With DD-RSH-CAM, we obtain for P_i in S3SeZn4 (space group P-43m) (ordered alloy) (remark: the guest may have taken a host atom's site) a P–S nearest-neighbour bond length for charge +5 of 2.04 Å.

Calculations on Br_O in periclase (magnesium monoxide) (q = +1) with HSE06 (partly with r2SCAN force constants) + T-matrix (remark: not checked against measurements; the defect's scattering is probably a little low; a charged defect's resonance can depend on the cell's size) yield a lowest resonant phonon-scattering frequency, sharp or broad, from the scattering phase shifts of 5.1 THz.

With r2SCAN with HSE06 band edges + a hydrogenic model with r2SCAN's band mass, we obtain for Al_i in MgSe4Zn3 (space group P-43m) (ordered alloy) (remark: a lower state may be missing; the guest may have taken a host atom's site; the host's gap may be too narrow) a (+1/0) thermodynamic transition level above the valence band edge of 2.61 eV and a (+1/0) thermodynamic transition level below the conduction band edge of 0.03 eV.

With HSE06, we obtain for a nearest-neighbor Cl_O–F_i pair in monoclinic zirconium(IV) oxide (space group P2_1/c) (charge +1, spin 1/2, on the O site with 3 Zr at a mean 2.09 Å, about C1 symmetry, nucleus: Zr with 7 O at 2.06 to 2.26 Å, 2.26 Å from the atom with the most spin) (remark: this charge is never the stable one) a quadrupolar coupling constant of ⁹¹Zr of -19.4 MHz, an EFG asymmetry parameter η of 0.68, a spin-up minus spin-down electron count in the atom's Voronoi cell of -0.007 electrons, a net s-electron spin within the atom's projector augmented-wave sphere of -0.001 electrons, a l = 1 component of the spin population in the atom's PAW sphere of -0.001 electrons and an integrated d spin density inside the atomic PAW sphere of -0.005 electrons.

Calculations on an isolated [10-10] nanowire with a diameter of 0.78 nm, made of titanium (Ti) (space group P6_3/mmc) (14 atoms per period) with r2SCAN (remark: this method missed its lab check on elements' work functions; partly reconstructed from the ideal cut; magnetic here, unlike the bulk, perhaps spuriously) yield a work function of 3.75 eV.

Calculations on a nearest-neighbor C_O–Cu_i pair in α-aluminum(III) oxide (space group R-3c) (charge +1, spin 1, about C1 symmetry, nucleus: Al with 5 O at 1.84 to 2.04 Å and 1 C at 2.02 Å, 2.02 Å from the atom with the most spin) with PBEsol on HSE06 geometries yield a ²⁷Al C_Q of -8.72 MHz and a spin-up minus spin-down electron count in the atom's Voronoi cell of 0.031 electrons.

Calculations on an unsupported w-ZnO(0001) film (P6_3mc, 6 cation layers) (adsorption of OH⁻ at the positive polar face and H⁺ at the opposite face, each at an areal density of 2 per 36 Å², 2×2 cell) with r2SCAN+rVV10 (remark: not checked against measurements) yield an average bond length in cation layer 1 from the positive polar surface of 2.029 Å, an average bond length in cation layer 2 from the positive polar surface of 1.975 Å, an average bond length in cation layer 3 from the positive polar surface of 1.972 Å, an average bond length in cation layer 4 from the positive polar surface of 1.971 Å, an average bond length in cation layer 5 from the positive polar surface of 1.972 Å and an average bond length in cation layer 6 from the positive polar surface of 1.956 Å.

With DD-PBE0 on HSE06 geometries, we obtain for Rh_i in beta-trisilicon tetranitride (charge 0, spin 1/2, about C1 symmetry, nucleus: Si with 4 N at 1.73 to 1.75 Å, 3.18 Å from the atom with the most spin) (remark: the isotropic part lacks core polarization) an isotropic part of the ²⁹Si hyperfine tensor of 2.00 MHz and an axial component b of the ²⁹Si hyperfine tensor (A∥ = a + 2b) of -0.42 MHz.

Calculations on a Ga atom (bonded to 4 O; to 5 O without the defect; 2.68 Å from the defect) at an O vacancy holding one H (charge -1; as H on metal; the missing O was bonded to 2 In and 1 Ga; nearest metals In at 1.9 Å, In at 1.9 Å, Ga at 1.9 Å, In at 3.3 Å and Ga at 3.5 Å) in amorphous In-Ga oxide (In:Ga = 1:2) with r2SCAN (remark: such values missed their lab check; a learned potential made the glass; metals trap two of the electrons, and in HSE06 such forms are almost never as stable as charge +1) yield a C_Q(⁷¹Ga) of 29.4 MHz and an EFG asymmetry parameter η of 0.73.

Calculations on an O atom (bonded to 3 In and 1 Ga; 3.32 Å from the defect) at interstitial H (charge +1; as a hydroxyl; nearest metals In at 2.7 Å, In at 2.7 Å, In at 2.8 Å, Ga at 3.1 Å and In at 3.5 Å) in amorphous In-Ga oxide (In:Ga = 3:1) with r2SCAN (remark: such values missed their lab check; a learned potential made the glass) yield a C_Q(¹⁷O) of 2.80 MHz and an EFG asymmetry parameter η of 0.52.

With r2SCAN on HSE06 geometries, we obtain for a nearest-neighbor Al_C–B_C pair in diamond (carbon) (charge -1, spin 1/2, about C3v symmetry, nucleus: C with 4 C at 1.51 to 1.56 Å, 4.23 Å from the atom with the most spin, mean of 3 alike) a spin-up minus spin-down electron count in the atom's Voronoi cell of 0.007 electrons.

With PBEsol on HSE06 geometries, we obtain for Mg on Ga's site next to Mg on Ga's site in wurtzite GaN (space group P63mc) (charge -1, spin 1/2, about Cs symmetry, nucleus: Mg with 4 N at 2.00 to 2.14 Å, part of the defect, 2.14 Å from the atom with the most spin) (remark: the isotropic part lacks core polarization) an A_iso(²⁵Mg) of 2.81 MHz and an axial component b of the ²⁵Mg hyperfine tensor (A_∥ = A_iso + 2b) of -0.82 MHz.

Calculations on an O atom (bonded to 1 In and 2 Ga; to 2 In and 2 Ga without the defect; 1.73 Å from the defect) at interstitial H (charge +1; as a hydroxyl; nearest metals In at 2.4 Å, In at 2.6 Å, In at 2.7 Å, Ga at 2.8 Å and Ga at 2.8 Å) in amorphous indium gallium zinc oxide with an atomic ratio of In:Ga:Zn = 4:1:1 with r2SCAN (remark: such values missed their lab check; a learned potential made the glass; includes a lasting rearrangement of the glass) yield a C_Q(¹⁷O) of 4.21 MHz and an EFG asymmetry parameter η of 0.86.

With r2SCAN, we obtain for substitutional Ni on Si sites at the (131) twin boundary of C54-TiSi2 (area per solute 0.73 nm², axis convention a < b < c) (remark: not checked against measurements) a solute-induced change in the work of separation per solute atom in the Rice-Wang model, lowest-energy site on either fracture surface (negative = embrittling) of 0.29 eV, a change in work of separation per unit area (solute at its most stable site on either fracture surface) of 0.06 J m-2 and a free-surface segregation energy ΔE_seg^FS in TiSi2, relative to the solute on a substitutional bulk site, for the most stable site on either fracture surface (negative = segregation favored) of -0.95 eV.

Calculations on an ordered monolayer of the sulfonic acid C4H10O3S (R-SO3H → RSO3* + ½ H2, R = butyl) on (111) face of bare platinum (5 molecules/nm², 1 per cell) with optB88-vdW on rev-vdW-DF2 geometries (remark: not checked against measurements; includes a rearrangement of the surface) yield a monolayer formation energy per molecule from the uncoated substrate and the vapor (negative values favorable) of -0.95 eV.

With RPBE at r2SCAN's lattice, we obtain for Be on Al's site next to Sc on Al's site in wurtzite AlN (space group P63mc) (charge 0, C1 symmetry, atom: the defect's Be, with 3 N as neighbours) an ω_E (stiffest axis, all other atoms clamped) of 683 cm-1.

With r2SCAN, we obtain for ZnO (P63mc) with Ta on 1.39% of the Zn sites (5.9×10²⁰ cm⁻³) (periodic array of neutral dopants, at the undoped r2SCAN lattice, site symmetry 3m, no spin-orbit coupling) (remark: the same calculation in HSE06 missed its lab check; another form is close in energy, and other methods may prefer it) a calculated energy gap change of the dopant-free host with an equal number of excess electrons in a homogeneous neutralizing background of -0.012 eV, an optical bandgap increase of the undoped host with as many excess electrons in a homogeneous neutralizing background of 0.947 eV, an optical mass of the pristine host at the same free-electron density with compensating jellium of 0.395 m_0 and a bare plasma energy of the jellium-doped host at the same electron density of 1.43 eV.

Calculations on the first intermediate in the aqueous cleavage of the Si-O bond of Si(C6H5)(OH)2-OSiH3 (a cluster model of a low-k film or a silane's monolayer) by water (helped by H3PO4) (3 further explicit waters, etchant at 1 mol/L, associative path; at this point: adduct) with ωB97M-V/SMD//B3LYP-D4 yield a Wiberg bond index (WBI) for the Si-O bond to the departing group of 0.58, an IAO partial charge of the central Si of 1.77 e and an IAO partial charge of the leaving oxygen atom of -0.99 e.

With r2SCAN+rVV10, we obtain for the band of the rock of CH3 bonded to N (mixed with the antisymmetric N-C stretch of CH3 bonded to N; the 3rd highest in wavenumber of 3 such; 2 modes per cell) at the reacting site after the step Hf-O-H* + Hf(NMe2)4 → Hf-O-Hf(NMe2)3* + HNMe2 (earlier: HfCl4 binds at O-H and loses Cl as HCl, then H2O replaces the grafted group's Cl with OH, releasing HCl (three times)) on α-cristobalite SiO2(101) with 4.9 single silanols per nm² (1.6 nm² cell) (remark: such values missed their lab check in r2SCAN+rVV10; the product may have lower forms) an ω_harm (intensity-weighted mean) of 1070 cm-1 and a vibrational wavenumber in the harmonic approximation with hydrogen exchanged for deuterium of 827 cm-1.

With r2SCAN, we obtain for an O atom (bonded to 1 In and 3 Zn; 3.45 Å from the defect) at interstitial H (charge -1; as a hydroxyl; nearest metals Zn at 2.4 Å, Zn at 2.4 Å, Zn at 2.4 Å, Zn at 2.4 Å and In at 2.5 Å) in amorphous In-Zn-O with In:Zn = 1:2 (remark: such values missed their lab check; a learned potential made the glass; it may ionize in a larger cell; metals trap two of the electrons, and in HSE06 such forms are almost never as stable as charge +1) a C_Q(¹⁷O) of -3.82 MHz and an EFG asymmetry parameter η of 0.63.

With rev-vdW-DF2, we obtain for the reaction Ta(CH3O)N* + H* → TaN* + CH3OH* on N-terminated ε-TaN(10-11) (remark: this method missed its lab check; a much lower path may exist) an activation barrier with respect to the separately adsorbed reactants of 3.04 eV.

With r2SCAN+rVV10//rev-vdW-DF2, we obtain for the reaction N2O* → NO* + N* on Ru(0001) precovered with 2.9 PF3 per nm² (1.02 nm² cell) (remark: the same calculation in rev-vdW-DF2 missed its lab check on clean surfaces' barriers) an activation barrier relative to the adsorbed reactant of 0.16 eV, a reverse E_a relative to isolated adsorbed products of 2.34 eV, a transition-state energy relative to the gas-phase reactant of -1.27 eV and a coverage-induced shift of the transition-state energy from its clean-surface value, both relative to the gas phase of 0.09 eV.

With optB86b-vdW on r2SCAN geometries, we obtain for vacancy-mediated Ga diffusion in hafnium(IV) carbide (HfC) (space group Fm-3m) (substitutional on the C site, paired with V_C) (remark: the same calculation in r2SCAN missed its lab check) an activation energy of diffusion at a fixed vacancy concentration of 3.22 eV.

With r2SCAN+rVV10, we obtain for a single Co adatom at an A step (with a square microfacet) of Os(0001) (remark: this method missed its lab check on metal adatoms) an E_ads at the step foot (vs. free atom, negative = bound) of -5.356 eV.